At the harmonic transition-state theory on rev-vdW-DF2 level, N2H4* dissociation to NH2NH* + H* on Cl/Ru(0001) with 5.9 Cl atoms/nm² (in-plane cell area 1.02 nm²) (remark: this method missed its lab check on clean surfaces' barriers) shows a lg(k_fwd/s⁻¹) at 200 °C of 3.1, a lg(k_fwd/s⁻¹) at 300 °C of 5.0, a lg(k_fwd/s⁻¹) at 400 °C of 6.3 and a log10 of the site-normalized backward rate constant in s⁻¹ at unit coverages, 300 °C of 3.9.
At the HSE06 on r²SCAN geometries level, an In atom (with a share of the trapped electrons; neighbours O at 2.10, 2.18 and 2.26 Å; nearest metal In at 2.85 Å; 2.63 Å from the defect) at interstitial H (charge -1; as a hydroxyl; nearest metals In at 2.6 Å, In at 2.7 Å, In at 2.8 Å, In at 3.5 Å and In at 3.6 Å) in non-crystalline In2O3 (remark: such values missed their lab check, which had only other elements; a learned potential made the glass; the structure isn't a minimum in HSE06; it may ionize in a larger cell; metals trap two of the electrons, and in HSE06 such forms are almost never as stable as charge +1; includes a lasting rearrangement of the glass) shows a ¹¹⁵In quadrupole coupling C_Q (eQV_zz/h) of -316 MHz and a η_Q of 0.82.
At the PBEsol on HSE06 geometries level, a complex of a vacant silicon site and tin replacing germanium in zinc-blende Si0.5Ge0.5 (an ordered alloy, charge -1, spin 1/2, about Cs symmetry, nucleus: Ge with 3 Si at 2.40 to 2.46 Å and 1 Sn at 2.94 Å, 3.75 Å from the atom with the most spin) (remark: sensitive to the k-mesh) shows a net unpaired spin inside the atomic Voronoi polyhedron of -0.003 electrons.
According to LAK on r²SCAN geometries, a Zn atom (bonded to 4 O; 3.91 Å from the defect) at an O vacancy holding one H (charge -1; as H on metal; the missing O was bonded to 2 Ga and 1 Zn; nearest metals Ga at 1.5 Å, Ga at 1.5 Å, Zn at 2.1 Å, Zn at 3.5 Å and Zn at 3.6 Å) in non-crystalline In–Ga–Zn oxide with [In]:[Ga]:[Zn] = 1:4:1 (remark: such values missed their lab check; a learned potential made the glass; metals trap two of the electrons, and in HSE06 such forms are almost never as stable as charge +1; the sign means little, as η is near 1) has a ⁶⁷Zn quadrupole coupling C_Q (eQV_zz/h) of -13.7 MHz.
At the r²SCAN with HSE06 band edges level, erbium replacing carbon in orthorhombic Si2CN4 (Aea2) (μ_Er = -5.01 eV and μ_C = 0 eV, referenced to the elements) (remark: the host itself is unstable; the chemical potentials are unsure; not converged with the cell's size; the guest's 4f shell is frozen; not checked against measurements) shows a charge-state +2 formation energy (E_F at the VB maximum) of 2.24 eV, a charge-state +1 formation energy (E_F at the VB maximum) of 3.92 eV, a charge-state 0 formation energy (E_F at the VB maximum) of 5.65 eV, a charge-state -1 formation energy (E_F at the VB maximum) of 8.48 eV, a charge-state -2 formation energy (E_F at the VB maximum) of 12.82 eV and a formation energy with the Fermi level at midgap of 5.59 eV.
According to HSE06 ΔSCF on r²SCAN geometries, an O atom (neighbours Ga at 1.86 Å (which has 3 O), In at 2.13 Å (5 O), In at 2.21 Å (5 O); 1.88 Å from the defect) at an O vacancy with one H 3.6 Å away (charge -1; as H on metal; the missing O was bonded to 3 In and 1 Ga; the metals nearest to the vacant site are Ga at 1.3 Å, In at 1.7 Å, In at 2.6 Å, In at 2.6 Å and In at 3.7 Å) in amorphous In-Ga oxide (In:Ga = 3:1) (remark: not checked against measurements; a learned potential made the glass; metals trap two of the electrons, and in HSE06 such forms are almost never as stable as charge +1; without the cell's charged background, about 0.2 eV higher per unit of positive charge) has an O 1s core-level binding energy shift relative to the O average in the defect-free film of -0.62 eV.
According to LAK on r²SCAN geometries, an O atom (bonded to 2 In and 1 Ga at 1.82 to 2.21 Å) in amorphous In-Ga-Zn oxide (In:Ga:Zn = 2:3:1) (defect-free, quenched sample 6) (remark: such values missed their lab check; a learned potential made the glass) has a C_Q(¹⁷O) of 4.99 MHz.
At the r²SCAN level, a complex of a vacant oxygen site and beryllium replacing gallium in β-Ga2O3 (charge state +1, O site with 3 Ga neighbours at 1.84–1.94 Å and Ga site with 4 O neighbours at 1.84–1.87 Å) (remark: such values missed their lab check) shows an O 1s ΔBE (initial state, defective minus perfect crystal, 2-atom average at 4.0 Å from the defect center) of 0.22 eV and an O 1s ΔBE (initial state, defective minus perfect crystal, 2-atom average at 4.9 Å from the defect center) of 0.56 eV.